{"formula": "cubic Al7 Ti1", "sg": "Fm-3m", "xc": "DFT-r2SCAN", "G [GPa]": 32, "elastic modulus (E) [GPa]": 87}
{"formula": "orthorhombic Al1 B6 Co6 Ga1", "sg": "Cmcm", "xc": "DFT-r2SCAN", "G [GPa]": 107, "elastic modulus (E) [GPa]": 276}
{"formula": "cubic N3 Sc1 Zr3", "sg": "Pm-3m", "xc": "DFT-r2SCAN", "G [GPa]": 63, "elastic modulus (E) [GPa]": 172}
{"formula": "rock-salt columbium carbide", "xc": "r2SCAN+rVV10", "G [GPa]": 218, "elastic modulus (E) [GPa]": 532, "observed": "shear modulus 167 GPa (average shear modulus), Young's modulus 580 GPa"}